| compound | space group | case | method | remark | result |
|---|---|---|---|---|---|
| W3MoSe8 | Pmm2 | - | PBE+D3(BJ) | - | longest W bond length in the first coordination shell 2.534 Å |
| TiWO₅ | Pmc2₁, orthorhombic | +1% biaxial strain parallel to (001) | DFT (PBE) | - | longest W bond length in the first coordination shell 1.945 Å; strain along the (001) plane normal -0.450 % |
| WTiO₄ | Cmmm, orthorhombic | uniaxially strained by +1.5% along [100] | DFT (PBE) | - | longest W bond length in the first coordination shell 2.032 Å; mean transverse strain ε_trans -0.289 % |
| WMoSSe₃ | Pmn2₁, orthorhombic | +1% biaxial strain parallel to (010) | PBE+D3(BJ) | - | longest W bond length in the first coordination shell 2.536 Å; strain along the (010) plane normal -0.376 % |
| WGeSi | Cm, monoclinic | uniaxially strained by +1% along [010] | r2SCAN meta-GGA | - | longest W bond length in the first coordination shell 2.717 Å; mean transverse strain ε_trans -0.137 % |
| W₂Mo₂Ge₃Si₅ | Pm, monoclinic | uniaxially strained by +2% along [010] | DFT (PBEsol) | - | longest W bond length in the first coordination shell 2.703 Å; mean transverse strain ε_trans -0.271 % |
| SnWSe4 | P2/m | at 4 GPa | rev-vdW-DF2 | - | longest W bond length in the first coordination shell 2.555 Å; ΔV/V0 -7.946 % |
| monoclinic WO₃ | P2₁/c, monoclinic | uniaxially strained by -1% along [010] | DFT (PBEsol) | - | longest W bond length in the first coordination shell 2.105 Å; mean transverse strain ε_trans -0.093 % |
| monoclinic ZnWO₄ | - | +1% biaxial strain parallel to (100) | DFT (PBE) | - | longest W bond length in the first coordination shell 2.159 Å; strain along the (100) plane normal -0.906 % |
| Nb₃WO₈ | Cmmm, orthorhombic | at 12 GPa | r2SCAN meta-GGA | - | longest W bond length in the first coordination shell 2.012 Å; ΔV/V0 -4.142 % |
| TaW₆ | C2/m, monoclinic | -1.2% biaxial strain parallel to (001) | r2SCAN meta-GGA | - | longest W bond length in the first coordination shell 2.781 Å; strain along the (001) plane normal 0.968 % |
| ZrW₃Si₄ | Pmm2, orthorhombic | uniaxially strained by +0.5% along [010] | DFT (PBEsol) | - | longest W bond length in the first coordination shell 2.663 Å; mean transverse strain ε_trans -0.251 % |
| TaW₂MoP₄ | Pmm2, orthorhombic | uniaxially strained by +3% along [100] | DFT (PBE) | - | longest W bond length in the first coordination shell 2.499 Å; mean transverse strain ε_trans -0.734 % |
| WMo₂ | C2/m, monoclinic | +1% biaxial strain parallel to (001) | DFT (PBEsol) | - | longest W bond length in the first coordination shell 2.749 Å; strain along the (001) plane normal -0.858 % |
| TaWMo | Fmm2, orthorhombic | -3% biaxial strain parallel to (001) | DFT (PBE) | - | longest W bond length in the first coordination shell 2.832 Å; strain along the (001) plane normal 2.923 % |
| HfWO₅ | Pm, monoclinic | -2% biaxial strain parallel to (010) | DFT (PBEsol) | doubtful | longest W bond length in the first coordination shell 2.013 Å |